{"formula": "antiperovskite Ca3SnO", "case": "Er dopant on a Ca site", "xc": "HSE06", "remark": "4f levels left out", "(+/0) CTL above the VBM [eV]": 0.37, "donor ionization energy (+/0) [eV]": 0.00}